Simulation summary

compound & space group & system & method & remark & surface energy σ [J/m²] \\
\hline
cubic FrK2As(110) & Fm-3m & 5.9 Å film & mBEEF & doubtful: it includes the strain energy of another functional's geometry & 0.15 \\
Sr3SiCl2 & Immm & (010) surface, 13.2 Å film & LDA & doubtful: it includes the strain energy of another functional's geometry & 0.24 \\
rhombohedral Ca4N2ClI(11-20) & R-3m & 7.4 Å film & HSE06 & - & 0.73 \\
hexagonal LiTaO2(11-20) & P63/mmc & 7.2 Å film & LDA & doubtful: it includes the strain energy of another functional's geometry & 2.83 \\